| formula | space group | system | theory | result |
|---|---|---|---|---|
| Ga₄CoRh₂La | R3̄m | neutral rhodium vacancy, 32-atom cell | DFT (r2SCAN) | average outward relaxation of the first-neighbor shell around the defect -0.077 Å; maximum host-atom displacement 0.197 Å |
| Mo2SSe2Te | - | sheet | hybrid DFT (HSE06) | lattice parameter along the a axis 3.304 Å; cell length b 5.696 Å; vertical distance between the top and bottom atoms 3.565 Å |